First-principles data

Q: What does binary-encounter-Bethe (BEB) theory on Hartree-Fock orbitals with an ωB97M-V threshold give for gaseous B(NMe2) (name: (dimethylamido)boron) (remark: this method missed its lab check)?
A: The maximum total EI cross section is 9.39 Å².

Task: estimate the binary-encounter-Bethe (BEB) theory on G0W0 levels//ωB97X-D3(BJ) result for gaseous NBr (name: nitrogen monobromide) (remark: this method missed its lab check).
Answer: maximum total EI cross section 5.62 Å²

Q: What does binary-encounter-Bethe (BEB) theory on G0W0 levels//ωB97X-D3(BJ) give for gaseous ZnEt2(NH3) (name: amminediethylzinc) (remark: this method missed its lab check)?
A: The maximum total EI cross section is 19.2 Å².

Q: What does binary-encounter-Bethe (BEB) theory on G0W0 levels//ωB97X-D3(BJ) give for gaseous Ge(O)Me2 (name: dimethyloxogermanium) (remark: this method missed its lab check)?
A: The maximum total EI cross section is 11.5 Å².

Q: What does binary-encounter-Bethe (BEB) theory on Hartree-Fock orbitals with an ωB97M-V threshold give for gaseous AlMe3(SMe2) (name: (dimethyl sulfide)trimethylaluminium) (remark: this method missed its lab check)?
A: The maximum total EI cross section is 21.9 Å².

Task: estimate the binary-encounter-Bethe (BEB) theory on G0W0 levels//ωB97X-D3(BJ) result for gaseous HfF2(OH) (name: difluoro(hydroxo)hafnium) (remark: not checked against measurements).
Answer: maximum total EI cross section 8.76 Å² and peak position of the electron-impact ionization cross section 94 eV

Q: What does binary-encounter-Bethe (BEB) theory on G0W0 levels//ωB97X-D3(BJ) give for gaseous WCl5(NCMe) (name: (acetonitrile)pentachlorotungsten) (remark: not checked against measurements)?
A: The maximum total EI cross section is 29.9 Å² and the peak position of the electron-impact ionization cross section is 68 eV.

Q: What does binary-encounter-Bethe (BEB) theory on Hartree-Fock orbitals with an ωB97M-V threshold give for gaseous SiCl2(NMe2) (name: dichloro(dimethylamido)silicon) (remark: this method missed its lab check)?
A: The maximum total EI cross section is 16.3 Å².

Q: What does binary-encounter-Bethe (BEB) theory on G0W0 levels//ωB97X-D3(BJ) give for gaseous TeH(NCO) (name: hydrido(isocyanato)tellurium) (remark: this method missed its lab check)?
A: The maximum total EI cross section is 9.96 Å².

Task: estimate the binary-encounter-Bethe (BEB) theory on Hartree-Fock orbitals with an ωB97M-V threshold result for gaseous ZnCl2(NH3) (name: amminedichlorozinc) (remark: this method missed its lab check).
Answer: maximum total EI cross section 12.1 Å²

Q: What does binary-encounter-Bethe (BEB) theory on G0W0 levels//ωB97X-D3(BJ) give for gaseous ReBr4 (name: rhenium tetrabromide) (remark: not checked against measurements)?
A: The maximum total EI cross section is 22.7 Å² and the peak position of the electron-impact ionization cross section is 62 eV.

Q: What does binary-encounter-Bethe (BEB) theory on G0W0 levels//ωB97X-D3(BJ) give for gaseous CrF2 (name: chromium difluoride) (remark: not checked against measurements)?
A: The maximum total EI cross section is 6.32 Å² and the peak position of the electron-impact ionization cross section is 110 eV.

Q: What does binary-encounter-Bethe (BEB) theory on G0W0 levels//ωB97X-D3(BJ) give for gaseous SnH(SiH3) (name: hydrido(silyl)tin) (remark: this method missed its lab check)?
A: The maximum total EI cross section is 10.6 Å².

Q: What does binary-encounter-Bethe (BEB) theory on G0W0 levels//ωB97X-D3(BJ) give for gaseous HfCl4(py) (name: tetrachloro(pyridine)hafnium) (remark: not checked against measurements)?
A: The maximum total EI cross section is 30.7 Å² and the peak position of the electron-impact ionization cross section is 71 eV.

Task: estimate the binary-encounter-Bethe (BEB) theory on G0W0 levels//ωB97X-D3(BJ) result for gaseous TaOF (name: fluorooxotantalum) (remark: not checked against measurements; spin-contaminated).
Answer: maximum total EI cross section 7.74 Å² and peak position of the electron-impact ionization cross section 82 eV

Q: What does binary-encounter-Bethe (BEB) theory on Hartree-Fock orbitals with an ωB97M-V threshold give for gaseous AlH(nPr) (name: hydrido(propyl)aluminium) (remark: this method missed its lab check)?
A: The maximum total EI cross section is 12.2 Å².